CdFeF4 (space group I41/a), start: HSE06 | G0W0 from HSE06 | band gap by G0W0 from HSE06: 4.03 eV | least direct gap within one spin by G0W0 from HSE06: 4.11 eV | splitting of the conduction edge between the spins by G0W0 from HSE06: 0.00 eV | splitting of the valence edge between the spins by G0W0 from HSE06: 0.00 eV